With r2SCAN+rVV10, we obtain for KIn2PTe2 in P-4m2 an incompressibility of 34 GPa.
With r2SCAN meta-GGA, we obtain for BaNi3Ge2 in P63/mmc an incompressibility of 94 GPa.